DFT results

Calculations on C on Si's site next to interstitial H in α-quartz SiO2 [P3221] (net spin 0 μB at charge +1 and 1 μB at charge 0, in a metastable form at charge 0) with r2SCAN + one-dimensional multiphonon theory with HSE06 coupling (remark: one charge is never the lowest (negative U); one vibration describes it poorly; from an extrapolated curve; other routes probably dominate; such values missed their lab check badly, and real capture can be far faster) yield a direct MPE electron capture cross section at room temperature (initial charge +1) of 4.2e-14 cm². With r2SCAN on HSE06 geometries, we obtain for the Mg_Si–P_Si pair in 4H-silicon carbide [P63mc] (4H polytype, charge +1, spin 1, on the quasi-cubic site of Si and the quasi-cubic site of Si, about C1 symmetry, nucleus: Si with 4 C at 1.85 to 1.89 Å, 3.77 Å from the atom with the most spin) a net unpaired spin inside the atomic Voronoi polyhedron of -0.001 electrons. Calculations on PH3 adsorbed on β-Si3N4(10-10) with 4.5 NH2 and 4.5 NH per nm² (coverage 0.76 per nm², intact) with RPBE-D3//r2SCAN+rVV10 (remark: not checked against measurements) yield an E_ads (negative for stable adsorption) of -0.34 eV. With r²SCAN, we obtain for a free-standing 1.21 nm thick (110) film of Rh [Fm-3m] (9 atomic layers, with 9.8 N atoms/nm² adsorbed in an ordered layer on the top face, 300 K, current along [001]) (remark: not checked against measurements; magnetic here, unlike the bulk, perhaps spuriously; functionals differ widely on its moments) a width-normalized ballistic conductance of 16.6 G₀/nm, a G_ballistic/A of 1.06 ×10¹⁵ S/m², a ballistic conductance per unit area relative to bulk of 0.446, a conductivity relative to bulk at the same constant relaxation time of 0.197, a majority-spin fraction of the ballistic conductance of 52 % and a G_bal/G_bal,clean along the same crystal direction of 0.729. Calculations on the removal of one surface atom as Ir(g) on initially bare Ir(100), after adsorbing 0.9 F per nm² (1.18 nm² cell) with RPBE//r2SCAN+rVV10 (remark: not checked against measurements; an upper bound) yield an E_removal (easiest site found, any ligands from the surface) of 6.82 eV. Calculations on a Zn atom (bonded to 4 O and 1 H; to 5 O without the defect; 1.87 Å from the defect) at an O vacancy holding one H (charge -1; as H on metal; the missing O was bonded to 2 Ga and 2 Zn; nearest metals Zn at 1.8 Å, Zn at 2.2 Å, Ga at 2.7 Å, Ga at 3.1 Å and Ga at 3.4 Å) in a-InGaZnO (In:Ga:Zn = 1:3:6) with HSE06 on r2SCAN geometries (remark: such values missed their lab check; a learned potential made the glass; it may ionize in a larger cell; metals trap two of the electrons, and in HSE06 such forms are almost never as stable as charge +1; the sign means little, as η is near 1) yield a ⁶⁷Zn NMR quadrupolar coupling parameter C_Q of -14.8 MHz. Calculations on the reaction S-S + H2 → S-H + H-S of one molecule with one S-S bond in amorphous GeS2 (at one 2.06 Å bond picked for a low transition state, for a low product and as typical, with the attacked S bonded to 1 S and 1 Ge, and the leaving S to 1 S and 1 Ge at an angle of 101° to the bond) with transition-state theory on r2SCAN+rVV10 (remark: not checked against measurements; a learned potential made the glass; other bonds change too; no tunnelling or back reaction) yield a log10(A/s⁻¹) at 25 °C (ZPE term included in A) of 10.9, a log₁₀ k (k in s⁻¹, from the reactant complex, 400 °C) of -5.2, a log10 of the rate in s⁻¹, normalized per bond, at the equilibrium gas loading for 1 bar and 400 °C of -8.9, a log10(A/s⁻¹) at 400 °C (ZPE term included in A) of 10.6, a log₁₀ k (k in s⁻¹, from the reactant complex, 900 °C) of 1.3 and a log10 of the rate in s⁻¹, normalized per bond, at the equilibrium gas loading for 1 bar and 900 °C of -2.3. With r²SCAN, we obtain for the recoil ejection of O from the surface of bare tetragonal SrTiO3(001), TiO2-ended (kick along the outward normal to the O atom, which has 2 O-Sr and 2 O-Ti bonds to the surface and is outermost, 1.21 nm² cell at 0 K) (remark: on a coarse k-mesh that may miss the band edges) a theoretical Eg (slab, before recoil) of 1.66 eV. With r²SCAN, we obtain for In2O3 [Ia-3] (bixbyite-type structure, in shear on (011) along [1-11], other stresses relaxed) (remark: this method missed its lab check; earlier instabilities weren't tested) a theoretical shear strength at the first true-stress peak of 12.6 GPa. With DD-PBE0 on HSE06 geometries, we obtain for interstitial W in zinc-blende SiGe [F-43m] (an ordered alloy, charge +1, spin 1/2, about C3v symmetry, nucleus: Si with 4 Ge at 2.40 to 2.43 Å and 1 W at 2.52 Å, 2.52 Å from the atom with the most spin) (remark: sensitive to the k-mesh) a net unpaired spin inside the atomic Voronoi polyhedron of 0.024 electrons. With r²SCAN, we obtain for C on S's site next to a vacancy of W in 2H-WS2 [P63/mmc] (2H polytype, at the measured lattice, charge -2, C1 symmetry, local vibrational mode: the 2nd highest of 4) a mode frequency (harmonic) of 749 cm-1 and a harmonic frequency with ¹³C substituted for ¹²C at the defect C atom of 725 cm-1. Calculations on the reaction Ti(CH3)Cl3* → TiCl3* + CH3* on Si-terminated C54-TiSi2(111) precovered with 3.7 N(CH3)2 per nm² (1.36 nm² surface supercell) with harmonic transition-state theory on optB88-vdW//rev-vdW-DF2 (remark: the same calculation in rev-vdW-DF2 missed its lab check on clean surfaces' barriers; the barrier may be far too high, as the path may not begin at the reactant's lowest pose; may be too fast, as any rise to the separated fragments isn't counted) yield a log10(kf/s⁻¹) at 200 °C of 3.8, a log10(kf/s⁻¹) at 300 °C of 5.2 and a log10(kf/s⁻¹) at 400 °C of 6.2. Calculations on Ta on Hf's site in HfO2 [Pca21] (charge -1, spin 1, about C1 symmetry, nucleus: Hf with 7 O at 2.05 to 2.26 Å, 3.51 Å from the atom with the most spin) with PBEsol on HSE06 geometries (remark: hardly checked against measurements for such a metal; the electron may be partly the host's own; the isotropic part lacks core polarization) yield a ¹⁷⁷Hf isotropic hyperfine parameter a_iso of 5.51 MHz and a ¹⁷⁷Hf dipolar HFC A_dip (A∥ = A_iso + 2A_dip) of 0.22 MHz. With PW6B95-D3(BJ)//ωB97X-D3(BJ), we obtain for the gas-phase protolysis Rh(EtCp)(CO)2 + HCl → RhCl(CO)2 + EtCpH (EtCpH: 1-ethylcyclopentadiene) (remark: the same calculation in ωB97M-V missed its lab check on transition metals' reaction enthalpies) a ΔHr(T = 298 K) of 100.6 kJ/mol. Calculations on the CH3N(CH)CH* fragmentation step giving CH3NCH* + CH* on an Pt(111) slab with rev-vdW-DF2 (remark: this method missed its lab check) yield an activation barrier relative to the adsorbed reactant of 1.12 eV. Calculations on the aqueous cleavage of the Si-O bond of Si(NH2)3-OSiH3 (a cluster model of silicon oxynitride) by H2PO4⁻ (3 further explicit waters, etchant at 1 mol/L, associative path) with r2SCAN-D4/SMD//B3LYP-D4 (remark: this method missed its lab check) yield a Gibbs energy change from the isolated reactants to the fourth transition state (silicon–oxygen bond formation) at 25 °C of 13.5 kJ/mol, a ΔG(separated reactants → adduct Int4) at 25 °C of -83.6 kJ/mol, a Gibbs free energy of TS5 (H transfer) relative to the separated reactants at 25 °C of -12.3 kJ/mol, a G_rel of the 5th intermediate (adduct, T = 25 °C, referenced to separated reactants) of -40.4 kJ/mol, a Gibbs energy of the sixth transition state relative to the separated reactants (Si-O breaks and H transfer, 25 °C) of 12.7 kJ/mol and a Gibbs free energy change from the separated reactants to the product complex at 25 °C of -48.9 kJ/mol.